DFT results

formula, space group, system, functional, "d_min(Te–S), q = +2 [Å]", "Δr(Te) from the lattice site, q = +2 [Å]"
zinc-blende CdS, F-43m, Te on S's site, DD-RSH-CAM, 2.43, 0.69